Computed values

crystal; system; functional; remark; shortest C–Si bond length between adsorbate and surface [angstrom]; shortest C–Co bond length between adsorbate and surface [angstrom]; adsorbate C–H bond length [angstrom]
CH2 adsorbed on the CH3-precovered Si-terminated CoSi2(111) surface (5.4 CH3/nm²); supercell area of 1.12 nm²; rev-vdW-DF2; the surface itself rearranges; 1.82; 2.11; 1.09